Simulation summary

1. HfO2 (space group Pca21), Sc on Hf's site next to Y on Hf's site: PBE0 (remark: the host may rearrange around Sc_Hf–Y_Hf(0)) transition level above valence band (0/-2) 1.40 eV